Compound, Space group, Theory, Bulk elastic modulus [GPa]
Ga3BPAs2Sb, P1, PET-OMAD-S (machine-learned potential), 76
MgSc2Ir, P4/mmm, DFT (PBEsol), 70
InGa3P2Sb2, Cc, PET-OMat-S (machine-learned potential), 52
BiSeBr, "P6₃mc, hexagonal", r2SCAN+D3(BJ), 23